indium gallium zinc oxide (InGaZnO4) (space group P2/m), zinc–oxygen divacancy (V_Zn–V_O), ordered cations, at the O site with nearest neighbours 2 Ga + 2 Zn (d_avg = 1.99 Å), spin moment 1 μB in the +1 charge state and 0 μB in the 0 charge state by HSE06 hybrid DFT (remark: one charge is never the lowest (negative U); such values missed their lab check) → structural relaxation energy of the q = +1 state from the atomic positions of the q = 0 state 0.72 eV, HR factor, q = +1, starting at the q = 0 geometry 20, ħω_eff, charge state q = +1, along the +1/0 configuration coordinate 28 meV, structural relaxation energy of the q = 0 state from the atomic positions of the q = +1 state 1.08 eV, HR factor, q = 0, starting at the q = +1 geometry 28, ħω_eff, charge state q = 0, along the +1/0 configuration coordinate 33 meV
parallel bilayer of MoSi2N4 midway between AbBcBbA BcCaCcB and AbBcBbA CaAbAaC stacking, stacking read from the bottom up, capitals denote anions, electrostatically doped in a symmetric double-gate geometry, carrier temperature 300 K, ions clamped by r²SCAN+rVV10 (remark: not checked against measurements) → electronic free energy relative to AbBcBbA BcCaCcB stacking with 3×10¹³ electrons per cm² 12.51 meV per unit cell
dissociation of gas-phase AlH(PH3)⁺ into Al(PH3)⁺ and H by ωB97M-V//ωB97X-D3(BJ) (remark: not checked against measurements) → ΔE_diss(0 K) 1.20 eV
SiCl4 on 4H-SiC(0001) terminated by one OH group per surface Si atom, undissociated, 1.02 molecules/nm² by RPBE-D3//r²SCAN+rVV10 (remark: not checked against measurements; an idealized termination) → E_ads (negative for stable adsorption) -0.35 eV
Si–O bond rupture by aqueous OH⁻ attack on borosilicate glass modeled as the Si(OH)3–OB(OH)3⁻ cluster, extra explicit waters: 3, etchant: 1 M, mechanism: associative, path: alternative to the lowest found by r²SCAN-D4/SMD//B3LYP-D4 (remark: this method missed its lab check; continuum solvation is poor at so high a charge) → Δ‡G at 25 °C (greatest increase from the reactants or any preceding local minimum) 67.5 kJ mol⁻¹
S-site P in free-standing 1T-ZrS2 single layer by dielectric-dependent range-separated hybrid r²SCAN (remark: a further charge may be stable) → stable charge state at midgap Fermi level -1 e, highest stable charge state 2 e, lowest thermodynamically stable charge state -1 e
threefold-coordinated N with a dangling bond (bonded to three Ga) near the SiO2/GaN(1-100) interface, 0.8 Å into the GaN from interface 1, total charge 0, reaction: N• + H2 → N-H + H by HSE06 hybrid DFT (remark: one path at one site in one model; the products have a lower arrangement; not checked against measurements) → activation energy for the reverse reaction, E_a,r 0.56 eV, energy of reaction (final minus initial state) -0.49 eV
amorphous In-Ga-Zn oxide (In:Ga:Zn = 2:1:1), Ga atom (bonded to 4 O; 3.82 Å from the defect) at an O vacancy holding two H (charge +2; as one H on metal and a hydroxyl; the missing O was bonded to 2 In and 2 Zn; nearest metals Zn at 1.9 Å, In at 2.2 Å, In at 2.2 Å, Zn at 2.6 Å and Zn at 3.5 Å) by r2SCAN meta-GGA (remark: such values missed their lab check; a learned potential made the glass; the sign means little, as η is near 1) → ⁷¹Ga C_Q 19.6 MHz, η (EFG) 0.98
wurtzite-structure AlN with 8.33% of its cation sites occupied by B, (0001) layer under equibiaxial strain of -3%, one Al44B4N48 special quasi-random cell, domain-wall-free polarity inversion through the h-BN-like layered structure by GGA-PBEsol (remark: not checked against measurements) → ferroelectric switching energy barrier 569.2 meV per formula unit, ΔE between final and initial polarization states, E_final − E_initial, with dopants kept on their original sites 0.0 meV per formula unit
the reaction Rh(CH2CHCH2)3* → Rh(CH2CHCH2)2(CH2CCH2)* + H* on Si-terminated MnP-type RhSi(011) (axes b < a < c) by harmonic transition-state theory on r²SCAN+rVV10//rev-vdW-DF2 (remark: the same calculation in rev-vdW-DF2 missed its lab check on barriers) → log10 of the forward rate coefficient in s⁻¹ at 200 °C 5.8, log10 of the forward rate coefficient in s⁻¹ at 300 °C 7.1, log10 of the forward rate coefficient in s⁻¹ at 400 °C 8.1, 300 °C reverse rate constant per site at unit coverages, log10(k/s⁻¹) -4.9, log10 γ at 300 °C, γ = reaction probability per gas-surface collision 0.0
amorphous Ga-Zn mixed oxide with a molar Ga-to-Zn ratio of 5:1, Ga atom (neighbours O at 1.84, 1.86, 1.89, 1.96 and 2.06 Å; nearest metal Ga at 2.84 Å; 2.56 Å from the defect) at an O vacancy (charge +2; the missing O was bonded to 3 Ga; nearest metals Ga at 2.3 Å, Ga at 2.3 Å, Ga at 2.6 Å, Ga at 2.8 Å and Ga at 3.5 Å) by LAK ΔSCF on r²SCAN geometries (remark: not checked against measurements; a learned potential made the glass; without the cell's charged background, about 0.2 eV higher per unit of positive charge) → Ga 2p core-level binding energy shift relative to the Ga average in the defect-free film -0.21 eV
amorphous SiO2 film surface with an areal OH density of 4.1/nm², ZrCl4 adsorbed, 1.45 nm² supercell by r²SCAN+rVV10 (remark: one patch of a glass that a learned potential made; the slab has a lower form) → change in the cell's dipole moment on adsorption (positive if its positive end points outward) -0.62 e Å, ZPVE contribution to the adsorption energy 0.04 eV, harmonic adsorption entropy at 250 °C and 1 bar -181 J/(mol K)
Si(100)-(2×1) slab with one OH at the same end of every dimer in a row and one H at the opposite end, C atom (in C4H8O; bonded to 2 H and 2 C; one of 2 alike) of reacted butanal (inserted into a surface Si-Si bond), surface concentration Γ = 0.85 nm⁻² by r²SCAN ΔSCF on r²SCAN+rVV10 geometries (remark: other products may be lower) → binding energy E_b of the carbon 1s level with respect to the vacuum level of the surface without adsorbates (calibrated to one measured line) 289.47 eV
clean Cu(111) surface, reaction [C4H9O3P]H* + Hf(MeCp)2Me(OMe) → [C4H9O3P]Hf(MeCp)2(OMe)* + CH4 (Hf(MeCp)2Me(OMe) = methoxo(methyl)bis(methylcyclopentadienyl)hafnium) at a full inhibitor layer of butylphosphonic acid (bound by BuPO3H2 → PC4H10O3* + ½ H2; 5.4 per nm²), less one molecule per cell,, 1.48 nm² periodic slab, gas held at 10 Pa by transition-state theory on rev-vdW-DF2//r²SCAN+rVV10 (remark: not checked against measurements; the reference layer relaxed to a lower form; with estimated vibrations) → common logarithm of the net per-site reaction rate in s⁻¹ at 150 °C, competition from other reactions ignored -26.7, common logarithm of the net per-site reaction rate in s⁻¹ at 250 °C, competition from other reactions ignored -22.3, common logarithm of the net per-site reaction rate in s⁻¹ at 350 °C, competition from other reactions ignored -19.2
NH2(ads) on Ir(111) with an initial EtCp coverage of 1.9 per nm², surface cell area 1.61 nm² by optB88-vdW//rev-vdW-DF2 (remark: the same calculation in rev-vdW-DF2 missed its lab check on clean surfaces) → E_form using NH3 gas and H2 gas as references -0.19 eV
wurtzite ZnO (space group P63mc), interstitial H, charge +1, no free-carrier scattering, 1e20 defects/cm³ by PBEsol (partly with r²SCAN force constants) + T-matrix and Boltzmann transport (remark: the same calculation in r2SCAN missed its lab check on dopants that give free carriers; the defect's scattering is probably a little low; the longest shear waves are probably too slow; rough, as an atom is too loosely held to be harmonic) → mode-averaged phonon-defect scattering rate at 0.5 THz with only the interatomic force constants (IFCs) perturbed 0.26 ns⁻¹, mode-averaged phonon-defect scattering rate at 1 THz with only the interatomic force constants (IFCs) perturbed 6.8 ns⁻¹
wurtzite AlN with Sc on 16.7% of the cation sites, (0001) film at -2% biaxial strain, one quasi-random Al40Sc8N48 cell by r²SCAN+rVV10 → cell volume normalized per cation site 21.37 Å3, lattice parameter ratio c/a 1.630, average internal parameter u 0.3795, σ_in-plane, mean (+ tensile, − compressive) -8.4 GPa
slab model of the monoclinic Hf0.5Zr0.5O2 (100) surface (P21/c, free-standing, 6 cation layers), ordered in alternate Hf and Zr planes, 1×2 simulation cell, zero adsorbate coverage by r²SCAN+rVV10 (remark: not checked against measurements) → cation layer 1–2 spacing (surface layer = 1, avg. of both sides) 2.203 Å, cation layer 2–3 spacing (surface layer = 1, avg. of both sides) 2.798 Å, cation layer 3–4 spacing (surface layer = 1, avg. of both sides) 2.245 Å
monoclinic HfO2(001) with a bridging hydroxyl coverage of 7.6 OH/nm², reaction O-H* + Si2Cl6 → O-Si(SiCl3)Cl2* + HCl (first ligand exchange; SiCl3 = trichlorosilyl), 1.06 nm² surface cell by ωB97M-V//r²SCAN+rVV10 (remark: not checked against measurements; other bonds change too) → E(separated products) − E(separated reactants) -1.89 eV, E(adsorbed products) − E(separated reactants), before desorption -2.06 eV, desorption energy of the gaseous product 0.17 eV
SiBrCH3(a) → CH3(a) + SiBr(a) on the Si-terminated (111) surface of TiSi2 with the C54 structure by harmonic transition-state theory on optB88-vdW//rev-vdW-DF2 (remark: the same calculation in rev-vdW-DF2 missed its lab check on barriers) → log10 of the forward rate coefficient in s⁻¹ at 200 °C -1.3, log10 of the forward rate coefficient in s⁻¹ at 300 °C 1.2, log10 of the forward rate coefficient in s⁻¹ at 400 °C 3.0
amorphous 1:3:2 indium-gallium-zinc oxide, O atom (bonded to 2 Ga and 1 Zn at 1.82 to 1.99 Å), pristine structure from quench run 5 by r²SCAN with semicore states (remark: such values missed their lab check; a learned potential made the glass) → C_Q (e²qQ/h) of ¹⁷O 4.48 MHz
gas-phase insertion TiCpCl3 + SiCl2 → Ti(SiCl3)CpCl2 by ωB97X-D3(BJ) → charge on the titanium centre in the product by Hirshfeld partitioning 0.27 e, charge on the silicon centre in the product by Hirshfeld partitioning 0.20 e
ligand exchange between [TeO(OH)5]⁻ and H4SiO4 yielding [TeO(H3SiO4)(OH)4]⁻ and H2O in aqueous solution, ligand, in any protonation state: silicate by ωB97M-V/SMD//B3LYP-D4 with 12 explicit outer waters (remark: not checked against measurements, and ωB97M-V/SMD's mean absolute error on binding constants is 1.8 log units) → base-10 logarithm of the equilibrium constant at 25 °C -2.5, standard reaction Gibbs energy at 25 °C 14.5 kJ mol⁻¹
fcc gold, interstitial H (H_i), in the energetically most favorable arrangement on its migration route by GGA-PBEsol (remark: this method missed its lab check) → elastic dipole P, with P_ij = P δ_ij (positive for expansion of the host) 4.7 eV